Simulation summary

At the PBEsol level, Ba2PbSnO6 (space group No. 123) shows a volume of 15.0 Å³ per atom.
According to LDA, GeSn4C (space group No. 44) has a volume of 25.1 Å³ per atom.